Computed values

Na$_{2}$Sb$_{2}$Te$_{3}$Se in Pm was studied in PW91 (remark: doubtful: it includes the strain energy of another functional's geometry), where its mixing energy relative to NaSbTe$_{2}$ and NaSbSe$_{2}$ in the R$\bar{3}$m structure equals 8.030 meV per atom.